Computed values

Ge2SiC (P-6m2, hexagonal) (at p = 0.5 GPa) was studied in DFT (LDA) (remark: without LO-TO splitting), where its highest phonon wavenumber at q = 0 (without LO–TO splitting) equals 506 cm^-1.
Within DFT-PBEsol, NbMoRuCo (Pmmm, orthorhombic) (biaxially strained by -0.5% in the (100) plane) is found to have a V/N of 13.9 Å³/atom.